DFT results

## threefold vacancy beside Sn in polar HfO2 at Δμ(O) = −4 eV
HSE06 results
energy depth of the first captured electron: 3.28 eV
E_opt of the first trapped electron: 4.78 eV
binding energy: 0.171 eV